Calculated properties

encounter complex in the gas-phase protolytic reaction of ScBr$_{3}$ with PH$_{3}$ yielding Sc(PH$_{2}$)Br$_{2}$ and HBr, 2S+1 = 1 | ωB97X-D3(BJ) | scandium–bromine distance for the bond that the reaction cleaves: 2.43 Å | Mayer bond order of the reaction's scissile Sc–Br bond: 1.04 | hydrogen–phosphorus distance for the bond that the reaction cleaves: 1.41 Å | Mayer bond order of the reaction's scissile H–P bond: 0.96 | Sc-P bond distance (bond that forms during the reaction): 2.66 Å | Mayer bond order (MBO) of the Sc–P bond created during the reaction: 0.53
reactant complex (RC) for the ligand-exchange reaction ScBr$_{3}$ + GeH$_{4}$ → ScHBr$_{2}$ + GeH$_{3}$Br in the gas phase, 2S+1 = 1 | ωB97X-D3(BJ) | scandium–bromine distance for the bond that the reaction cleaves: 2.43 Å | Mayer bond order of the reaction's scissile Sc–Br bond: 1.06 | germanium–hydrogen distance for the bond that the reaction cleaves: 1.57 Å | Mayer bond order of the reaction's scissile Ge–H bond: 0.70 | Sc-H bond distance (bond that forms during the reaction): 2.08 Å | Mayer bond order (MBO) of the Sc–H bond created during the reaction: 0.25